How well do first-principles methods describe CIPS (CuInP2S6) (Cc)?

### Polarization
| source | value | notes |
|---|---|---|
| r²SCAN+rVV10, at 0 K, by one route | 4.3 μC/cm² | calculated |
| lab | 3.01 μC/cm² | spontaneous polarisation, monoclinic layered, single crystal, 298 K, bulk crystal, out-of-plane polarisation |